Calculated properties

compound	space group	functional	result
tetragonal La2Ir3PdGe4	P-4m2	r2SCAN meta-GGA	R(450 nm) 40 %; R(550 nm) 45 %; R(633 nm) 50 %; R(650 nm) 52 %
tetragonal Nb6RhPd	I4/mmm	r2SCAN meta-GGA	per-atom electron population of the occupied Nb(4d) states 4.2; Nb 4d-band center vs. E_F (occupied states) -2.19 eV; per-atom electron population of the occupied Rh(4d) states 8.2; Rh 4d-band center vs. E_F (occupied states) -3.13 eV; per-atom electron population of the occupied Pd(4d) states 9.1; Pd 4d-band center vs. E_F (occupied states) -4.01 eV